DFT results

transition-state theory with Eckart tunneling on ωB97M-V//ωB97X-D3(BJ) run on gas-phase reaction HCl + cyclo[OSiH2OSiH2OSiH2OSiH2] → HOSiH2OSiH2OSiH2OSiH2Cl, second reactant: a molecular model of a siloxane ring of four Si; surface modeled: silica (remark: not checked against measurements; part of the path wasn't followed, so the barrier may be higher) finished: high-pressure-limit log₁₀(reaction efficiency per collision) at 100 °C = -15.6, high-pressure-limit log₁₀(reaction efficiency per collision) at 200 °C = -13.1, high-pressure-limit log₁₀(reaction efficiency per collision) at 300 °C = -11.5, high-pressure-limit log₁₀(reaction efficiency per collision) at 400 °C = -10.3
LAK with a full core hole on r2SCAN geometries run on low-density amorphous InGaZnO4 (5.24 g/cm³), O atom (of those within 4 Å) whose 1s level changes most at an O vacancy (charge +2) (remark: such values missed their lab check; a learned potential made the glass; most sites include a lasting rearrangement of the glass) finished: normalized first moment of the O K-edge XAS over 528–548 eV (1 eV broadening, energy axis aligned to the experimental ZnO peak, highest of 16 sites) = 538.87 eV, 1-sigma spread of the intensity-weighted mean energy of the O K-edge absorption over 16 sites = 0.21 eV, mean shift of the O K-edge absorption onset relative to the same atom in the defect-free structure (16 sites) = -0.22 eV, O K-edge XANES onset shift vs. the same atom without the defect (min of 16 sites) = -1.58 eV, shift of the O K-edge absorption threshold with respect to the same atom in the absence of the defect, maximum across 16 sites = 0.30 eV, 1σ spread in the O K-edge onset shift across 16 sites = 0.47 eV
PBEsol on r2SCAN geometries run on cubic nickel disilicide (NiSi2) in Fm-3m, [100](001) slip, between atomic planes 1.31 Å apart, under 2% tensile biaxial strain in the plane (remark: not checked against measurements) finished: γ_usf, relaxed parallel as well as perpendicular to the slip plane = 1367 mJ/m²
DFT-HSE06 run on As dangling-bond defect (two As–Ga back bonds, one As–In) after F addition, in the interfacial region of Al2O3 on In0.5Ga0.5As(110), 0.6 Å into the In0.5Ga0.5As from interface 1, the upper (110) face of In0.5Ga0.5As against Al2O3 (remark: one site in one model; the passivant doesn't stay bonded at the defect; the defect moves or rebonds away from this site) finished: net spin magnetic moment in charge state -2 = 0.00 μ_B, closest-neighbor bond length of the F atom, to Al, charge state -2 = 1.789 Å, intrinsic atomic orbital charge, F atom, q = -2 = -0.57 e